Simulation summary

HfTi2N [No. 65]
functional: HSE03
remark: without LO-TO splitting
top zone-centre optical mode: 652 1/cm

LaCoGa3 [No. 107]
functional: PBEsol+DMFT
maximum dynamically screened moment of a d shell in the paramagnetic state: 0.328 μ_B
maximum instantaneous local moment of a d shell: 1.439 μ_B
mass enhancement m*/m: 1.315